Calculations on the $\mathrm{C_{O}}$ defect in monoclinic ZrO$_{2}$ (charge -1, spin 1/2, on the O site with 4 Zr at a mean 2.21 Å, about C1 symmetry, nucleus: Zr with 6 O at 2.07 to 2.32 Å and 1 C at 2.19 Å, 2.19 Å from the atom with the most spin) with HSE06 (remark: this charge is never the stable one; the isotropic part is numerically unsure by about 3 MHz; the isotropic part lacks core polarization) yield a principal ⁹¹Zr hyperfine value (smallest in size) of -27.7 MHz, a principal ⁹¹Zr hyperfine value (middle in size) of -30.5 MHz and a principal ⁹¹Zr hyperfine value (largest in size) of -51.2 MHz.